Simulation summary

At the MACE-MPA-0 (machine-learned potential) level, CoNi3Si4 (R3) (-1.5% biaxial strain in the (0001) plane, other dimensions held) shows an energy relative to the unstrained cell of 7.475 meV/atom and a mean in-plane stress, positive in tension of -7.567 GPa. According to PET-OMAD-S+D3(BJ) (machine-learned potential), wurtzite beryllium oxide (+1.6% axial strain along [0001] at fixed cross-section) has an energy relative to the unstrained cell of 2.653 meV/atom and a uniaxial stress, positive in tension of 7.701 GPa. At the PET-MAD-S 1.6+D3(BJ) (machine-learned potential) level, B3 aluminum phosphide (+0.75% uniaxial strain parallel to [001]) shows an energy relative to the unstrained cell of 0.350 meV/atom and a uniaxial stress, positive in tension of 0.698 GPa. At the PBEsol+U level, orthorhombic Fe1 I1 P1 (No. 31) (+1% uniaxial strain parallel to [010]) shows an energy relative to the unstrained cell of 0.636 meV/atom and a uniaxial stress, positive in tension of 1.205 GPa. According to rVV10, hexagonal GeSb4Te7 (P-3m1) (-2.4% biaxial strain in the (0001) plane) has an energy relative to the unstrained cell of 8.438 meV/atom and a mean in-plane stress, positive in tension of -1.742 GPa. At the PET-OMat-S (machine-learned potential) level, monoclinic ordered Sn0.75Ge0.25O2 (No. 12) (-2.4% uniaxial strain parallel to [010]) shows an energy relative to the unstrained cell of 6.856 meV/atom and a uniaxial stress, positive in tension of -7.788 GPa. According to PET-OMat-S (machine-learned potential), CsCl-type LiAu (Pm-3m) (+1.2% shear strain between [001] and [110]) has an energy relative to the unstrained cell of 0.251 meV/atom and a shear stress of 0.444 GPa. At the EAM (force field) level, tetragonal Cu3 Fe1 (No. 123) (under biaxial strain of +2.4% in the (001) plane, other dimensions fixed) (remark: doubtful) shows an energy relative to the unstrained cell of 10.49 meV/atom and a mean in-plane stress, positive in tension of 5.448 GPa. At the r²SCAN+rVV10 level, rock-salt sodium bromide (biaxially strained by +2.4% in the (001) plane) shows an energy relative to the unstrained cell of 3.521 meV/atom and a mean in-plane stress, positive in tension of 1.328 GPa. According to MACE-MPA-0 (machine-learned potential), rhombohedral Al4 As2 P1 Sb1 (No. 160) (-0.5% uniaxial strain parallel to [0001]) has an energy relative to the unstrained cell of 0.207 meV/atom and a uniaxial stress, positive in tension of -0.556 GPa. At the DFT-PBEsol level, rhombohedral ordered Sn0.125Si0.875C (No. 160) (strained +4.5% in shear between [11-20] and [1-100]) shows an energy relative to the unstrained cell of 12.20 meV/atom and a shear stress of 7.844 GPa. At the PET-OMat-S (machine-learned potential) level, monoclinic ordered Ge2.5Si0.5N4 (No. 6) (under biaxial strain of -3.6% in the (001) plane, other dimensions fixed) shows an energy relative to the unstrained cell of 46.61 meV/atom and a mean in-plane stress, positive in tension of -17.98 GPa. According to PET-MAD-S 1.6 (machine-learned potential), monoclinic ordered Ta0.2Nb0.8N (No. 8) (biaxially strained by +3% in the (001) plane) has an energy relative to the unstrained cell of 35.95 meV/atom and a mean in-plane stress, positive in tension of 17.32 GPa. At the RPBE level, Ruddlesden-Popper Ba2ZrO4 (+3% uniaxial strain parallel to [110]) (remark: doubtful: it includes the strain energy of another functional's geometry) shows an energy relative to the unstrained cell of 3.587 meV/atom. According to PET-MAD-S 1.6 (machine-learned potential), ScInN2 (C2/m) (+1.6% biaxial strain in the (001) plane) has an energy relative to the unstrained cell of 6.664 meV/atom and a mean in-plane stress, positive in tension of 5.434 GPa. According to rVV10, h-boron nitride (biaxially strained by +1% in the (0001) plane) has an energy relative to the unstrained cell of 5.756 meV/atom and a mean in-plane stress, positive in tension of 9.841 GPa.